Formula	Symmetry	System	Functional	Result
UGeSe	I4/mmm	+1.5% uniaxial strain along [001]	LDA (VWN)	theoretical band gap 0.00 eV
In2GaAlSb4	Amm2	+0.5% biaxial strain in the (001) plane	DFT-r2SCAN	V/N 32.2 Å3/atom
TiCu₂Pt	P4/mmm	-	DFT-r2SCAN	electronic density of states near the Fermi level (within about 0.2 eV) 0.857 states/eV per atom; average Fermi velocity 3.407 10⁵ m/s; spin polarisation in the vicinity of the Fermi level 15.48 %; maximum site-projected spin moment 0.583 μ_B
CdMnOS	Pmmn	spins up-down-up-down	OFR2	electronic density of states near the Fermi level (within about 0.4 eV) 0.262 states/eV per atom; maximum site-projected spin moment 4.020 μ_B